compound  symmetry  functional  remark  ω<sub>max</sub>(Γ) [cm⁻¹]
cubic Pd<sub>2</sub>Si  Fm-3m, No. 225  r2SCAN  without LO-TO splitting  316